Simulation summary

Q: What does r2SCAN+U give for monoclinic terbium chromate(V) (P2_1/c)?
A: The ΔHf is -2.75 eV per atom.